Computed values

rev-vdW-DF2 predicts that cyclo[C(CCH)CCHCHCHCH] adsorbed on Mo(110) precovered with 10.7 O per nm² (A = 1.12 nm²) (remark: the layer rearranges into a higher form than its reference, and a lower one may exist; the layer has a lower arrangement that the search missed) has a d_min(C–Mo), adsorbate C to surface Mo of 2.12 angstrom and a maximum C-C bond length within the adsorbate of 1.47 angstrom.
rev-vdW-DF2 gives cyclo[CCHCHCHCHCH] adsorbed on Mo/N-terminated β-Mo2N(001) a d_min(C–Mo), adsorbate C to surface Mo of 2.16 angstrom, a d_min(H–Mo), adsorbate H to surface Mo of 2.00 angstrom, a maximum C-C bond length within the adsorbate of 1.46 angstrom and a C–H bond distance in the adsorbate of 1.16 angstrom.